First-principles data

Sb(SeO<sub>3</sub>)<sub>2</sub> (R3) by r2SCAN+rVV10 => Sb 5s electron count per atom (filled states) 1.3, centre of gravity of the occupied Sb 5s states with respect to the Fermi energy -7.84 eV, Sb 5p electron count per atom (filled states) 1.1, centre of gravity of the occupied Sb 5p states with respect to the Fermi energy -6.70 eV, Se 4p electron count per atom (filled states) 2.1, centre of gravity of the occupied Se 4p states with respect to the Fermi energy -6.67 eV
SrAgAlGe2 (I-4m2) by r²SCAN => Ge 4p electron count per atom (filled states) 3.3, centre of gravity of the occupied Ge 4p states with respect to the Fermi energy -3.45 eV
Hf<sub>4</sub>RhN<sub>2</sub> (Cmcm) by r²SCAN => mean atoms-in-molecules (AIM) basin volume for Hf 13.7 Å3, mean atoms-in-molecules (AIM) basin volume for Rh 24.8 Å3, mean atoms-in-molecules (AIM) basin volume for N 12.5 Å3
Cs<sub>3</sub>PuF<sub>7</sub> (Cm) by r2SCAN+U => mean atoms-in-molecules (AIM) basin volume for Cs 36.8 Å3, mean atoms-in-molecules (AIM) basin volume for Pu 15.8 Å3, mean atoms-in-molecules (AIM) basin volume for F 17.3 Å3
C12H11N3O4 (P21) by r2SCAN+SOC => spin-splitting energy ΔE (VB) 0.00 meV, conduction-band spin splitting Δ<sub>c</sub> 0.00 meV
LaPdCuAl5 (Imm2) by r²SCAN => real part of the relative permittivity at 633 nm 1.1, dielectric loss factor ε″ at 633 nm wavelength 31
Ti2FePtSb2 (I-42d) by r2SCAN shifted to the HSE06 gap => refractive index n (λ → ∞) 4.08, ε<sub>inf</sub> 16.7, index of refraction n for 589 nm light 6.13, long-wavelength birefringence 0.047, Δn at 589 nm 0.378, photon energy at which the direct absorption coefficient reaches 1 μm⁻¹ 2.00 eV
Mg2MnO3 (Immm) by r2SCAN+U => elastic tensor component C<sub>44</sub> 123 GPa, elastic tensor component C<sub>55</sub> 82.8 GPa, elastic tensor component C<sub>66</sub> 124 GPa
NaHg<sub>2</sub>AlF<sub>8</sub> (C2/m) by r2SCAN shifted to the HSE06 gap => real part of the refractive index at 589 nm with the electric field 23° off the a axis 1.54, refractive index for 589 nm light polarised parallel to the b-axis 1.54, principal index of refraction at λ = 589 nm with vibration direction 26° from c 1.59
Pt<sub>3</sub>Tl<sub>2</sub> (P6<sub>3</sub>/mmc) by r²SCAN => density of states at the Fermi level with spin-orbit coupling 0.10 per eV per atom
Ni2B (P-1) by r²SCAN => minimum B–B interatomic distance 1.81 Å, nearest-neighbour Ni–B distance 1.99 Å
Ag2PtBr6 (R-3) by r2SCAN+rVV10 => valence-band separation E<sub>v1</sub> − E<sub>v2</sub> 0.00 eV